DFT results

formula, space group, functional, net spin moment [Bohr magnetons per atom]
rhombohedral SrLaMn2O6, R32, r²SCAN, 0.70